When alpha-NaAlO2 is calculated with DFT (r2SCAN), the unit cell dimension a is 2.863 Å, the unit cell dimension c is 15.81 Å, the volumetric mass density is 3.639 g/cm3, the avg. NN distance rNN is 2.030 Å and the mean interatomic distance between sodium and its 6 nearest neighbouring atoms is 2.325 Å. Experimentally, NaAlO2 (R-3m) has a = 2.868, c = 15.88 Å (α-NaFeO2 type) and a density of 3.61 g/cm³ (α-NaFeO2 type, high-pressure form, synthesised at 110 kbar and 900 C).
We ran DFT (r2SCAN) on NiGaSn (space group F-43m) and found that its atomic volume is 17.2 Å^3/atom.
We ran r²SCAN+SOC on HfZr2Cu (space group P4/mmm) (+1.6% biaxial strain in the (001) plane, other dimensions held) and found that its average DOS within approximately ±0.2 eV of the Fermi level is 0.821 states/eV per atom, its mean Fermi velocity ⟨vF⟩ is 2.669 10⁵ m/s, its E_strain is 7.577 meV atom⁻¹ and its mean in-plane normal stress in the tension-positive convention is 3.608 GPa.
We ran DFT (r2SCAN) on InGaB2N4 (space group Amm2) (+3.6% uniaxial deformation along [010]) and found that its E_strain is 10.37 meV atom⁻¹ and its tension-positive uniaxial stress is 9.281 GPa.
We ran PET-OMAD-S (machine-learned potential) on Zr3Li3Cu2 (space group P-62m) and found that its atomic volume is 18.1 Å^3/atom.
We ran DFT (r2SCAN) on La2Pd2PBiO2 (space group P4mm) (at 10 gigapascals) and found that its lowest Γ-point phonon frequency excluding acoustic modes (imaginary reported as negative) is 57.94 1/cm.
We ran DFT (r2SCAN) on SnSi2 (space group Imma) ((001) in-plane biaxial strain of -1.5%) and found that its atomic volume is 23.9 Å^3/atom.
We ran hybrid DFT (HSE06) on CsIrS2 (space group P-3m1) and found that its effective mass of electrons is 0.59 m_0.
We ran BLYP on VPd2Cu (space group P4/mmm) and found that its atomic volume is 14.7 Å^3/atom.
When K2AuI (space group Fm-3m) is calculated with SevenNet-l3i5 (machine-learned potential), the atomic volume is 38.2 Å^3/atom.
We ran DFT (r2SCAN) on In2GaBi3 (space group Cm) (remark: without LO-TO splitting) and found that its ω_max(Γ) is 116 1/cm.
We ran DFT (PBEsol) on VWB2 (space group Amm2) (at 10 gigapascals) and found that its atomic volume is 9.3 Å^3/atom.
We ran DFT (r2SCAN) on BeCdO2 (space group I-42d) (-1% uniaxial deformation along [100]) and found that its atomic volume is 10.4 Å^3/atom.
When Rh2SnPb3 (space group Pn-3m) is calculated with hybrid DFT (HSE06) (remark: doubtful), the average DOS within approximately ±0.4 eV of the Fermi level is 0.423 states/eV per atom and the mixing energy relative to RhSn2 and RhPb2 in the Fm-3m structure is 23.31 meV atom⁻¹.
When Ag4In (space group I4/m) is calculated with hybrid DFT (HSE06), the atomic volume is 18.5 Å^3/atom.
We ran MACE-MPA-0 (machine-learned potential) on La2CdSi (space group Fm-3m) and found that its compression modulus is 47 GPa.